LaCrB4 (space group Cmmm) by PET-OMat-S (machine-learned potential) => min. optical phonon freq. at Γ (imag. as negative) 158.4 1/cm